Calculated properties

WMo2 [P-3m1, no. 164] | DFT-r2SCAN | optical reflectivity R at 450 nm 59 % | optical reflectivity R at 550 nm 58 % | optical reflectivity R at 633 nm 58 % | optical reflectivity R at 650 nm 58 %
Ni4GeSi3 [P21/m, no. 11] | DFT-r2SCAN | optical reflectivity R at 450 nm 48 % | optical reflectivity R at 550 nm 53 % | optical reflectivity R at 633 nm 51 % | optical reflectivity R at 650 nm 50 %
La2Pt2Ga [C2/c, no. 15] | DFT-r2SCAN | optical reflectivity R at 450 nm 42 % | optical reflectivity R at 550 nm 51 % | optical reflectivity R at 633 nm 60 % | optical reflectivity R at 650 nm 60 %
La2Pt4Ga3Si [P-4m2, no. 115] | DFT-r2SCAN | optical reflectivity R at 450 nm 49 % | optical reflectivity R at 550 nm 47 % | optical reflectivity R at 633 nm 56 % | optical reflectivity R at 650 nm 57 %
Ca3Pd2Ag [Cmmm] | DFT-r2SCAN | optical reflectivity R at 450 nm 52 % | optical reflectivity R at 550 nm 70 % | optical reflectivity R at 633 nm 79 % | optical reflectivity R at 650 nm 79 %
CaMg14Si [Amm2, no. 38] | DFT-r2SCAN | optical reflectivity R at 450 nm 85 % | optical reflectivity R at 550 nm 85 % | optical reflectivity R at 633 nm 85 % | optical reflectivity R at 650 nm 85 %
Sc6As2Se3S [C2/m, no. 12] | DFT-r2SCAN | optical reflectivity R at 450 nm 27 % | optical reflectivity R at 550 nm 22 % | optical reflectivity R at 633 nm 21 % | optical reflectivity R at 650 nm 21 %
YMg9Pd3 [C2/m, no. 12] | DFT-r2SCAN | optical reflectivity R at 450 nm 52 % | optical reflectivity R at 550 nm 68 % | optical reflectivity R at 633 nm 73 % | optical reflectivity R at 650 nm 74 %